Calculated properties

## KCrSeTe(112̄0) surface in R3m, 7.9 Å slab
r2SCAN+rVV10 results
ionisation energy: 3.96 eV

## sodium monophosphide (NaP), film, in (001) orientation,, t ≈ 10 Å, outermost Na atoms replaced with Li
GGA-PBEsol results
ionisation energy: 3.63 eV

## Mo₂SSe₂Te in Cm, 2D form, 1-layer-thick film
HISS results
remark: doubtful
ionisation energy: 5.89 eV

## Cd₃Se₂Te(0 1 0) surface in Imm2, 6.6 Å slab
HISS results
ionisation energy: 6.01 eV

## In2AlN3 in I-4m2, (100) surface, 6.7 Å film
HSE12 results
ionisation energy: 5.94 eV

## Cs₂PoAt₆(1 1 1) surface in Fm3̄m, 6.9 Å slab
TASK results
ionisation energy: 5.77 eV

## Cd2Zn3S2Se3 in R3m, (11-20) surface, 6.0 Å film
LDA results
ionisation energy: 5.87 eV

## MgBeSe2 in P3m1, (11-20) surface, 11.6 Å film
PBEsol+D3(BJ) results
ionisation energy: 5.82 eV

## AlGeO₃(101̄0) surface in P3̄1m, 16.8 Å slab
GGA-PBEsol results
ionisation energy: 6.64 eV

## GaAlNSb(0 1 0) surface in Cc, 11.2 Å slab
optB88-vdW results
ionisation energy: 4.67 eV

## Rb2TlBr3 in Immm, (001) surface, 14.3 Å film
GGA-PBEsol results
ionisation energy: 4.75 eV

## Cs₂ReFBr₅(1 0 0) surface in I4mm, 14.9 Å slab
optPBE-vdW results
remark: not the ground state
ionisation energy: 5.48 eV